Simulation summary

wurtzite GaN alloyed with Zn and Zr at 16.7% and 16.7% of the cation sites, respectively, (0001) layer biaxially strained by -2%, one quasi-random Ga32Zn8Zr8N48 structure, one polar domain
functional: r2SCAN+rVV10
remark: not checked against measurements
C11: 310 GPa
C12: 156 GPa
C13: 124 GPa
C33: 310 GPa
C44: 67 GPa

boron-doped wurtzite AlN (16.7% of cation sites), (0001) layer biaxially strained by -3%, one quasi-random Al40B8N48 structure, one polar domain
functional: LDA
remark: not checked against measurements; linear only in small strains
C11: 499 GPa
C12: 203 GPa
C13: 127 GPa
C33: 436 GPa
C44: 115 GPa

N-doped Pca2₁ ZrO2 with N substituting on 3.12% of the anion sublattice and compensating O vacancies on 1.56% of O sites, zero external stress, Zr32O61N2 periodic cell, one domain, index 1 for the long axis and 3 for the polar axis, pointing along P relative to fluorite
functional: r²SCAN
remark: not checked against measurements
C11: 357 GPa
C22: 385 GPa
C33: 390 GPa
C23: 131 GPa
C13: 107 GPa
C12: 139 GPa

HfO2 (polar orthorhombic, No. 29) doped with Lu and Ta on 6.25% and 6.25% of the cation sites respectively, stress-free, one Hf28Lu2Ta2O64 SQS, monodomain, 1 = long axis, 3 = polarization direction with fluorite as the nonpolar reference
functional: r2SCAN+rVV10
remark: not checked against measurements
C11: 401 GPa
C22: 412 GPa
C33: 399 GPa
C23: 133 GPa
C13: 118 GPa
C12: 155 GPa

wurtzite-type Zn0.67Mg0.33O containing Y at 8.33% of cation sites and charge-balancing cation vacancies at 4.17% of cation sites, zero stress, one Zn26Mg16Y4O48 special quasirandom structure (SQS), single-domain
functional: LDA
remark: not checked against measurements
C11: 190 GPa
C12: 115 GPa
C13: 106 GPa
C33: 168 GPa
C44: 40 GPa

polar ZrO2 (Pca2_1, No. 29) with 12.5% overall cation-site Al occupancy built up by successively filling adjacent cation layers parallel to the bc plane and 3.12% of the O positions left empty to compensate, zero external stress, Zr28Al4O62 periodic cell, one domain, index 1 for the long axis and 3 for the polar axis, pointing along P relative to fluorite
functional: r2SCAN+rVV10
remark: not checked against measurements; the polar phase is strongly distorted
C11: 312 GPa
C22: 377 GPa
C33: 379 GPa
C23: 137 GPa
C13: 105 GPa
C12: 137 GPa

ZrO2 (polar orthorhombic, No. 29) doped with Lu and Ta on 3.12% and 3.12% of the cation sites respectively, stress-free, one Zr30LuTaO64 SQS, monodomain, 1 = long axis, 3 = polarization direction with fluorite as the nonpolar reference
functional: HSE06
remark: not checked against measurements
C11: 344 GPa
C22: 400 GPa
C33: 393 GPa
C23: 129 GPa
C13: 98 GPa
C12: 131 GPa

ZrO2 (Pca2₁) doped with Ce at 6.25% of the cation sublattice, one Zr30Ce2O64 quasi-random supercell as a single-domain (111) film, equibiaxial strain of +3%, Voigt axes set with 1 on the long axis and 3 on the polarization vector counted from the fluorite structure
functional: r2SCAN+rVV10
remark: not checked against measurements
C11: 228 GPa
C22: 343 GPa
C33: 350 GPa
C23: 100 GPa
C13: 53 GPa
C12: 69 GPa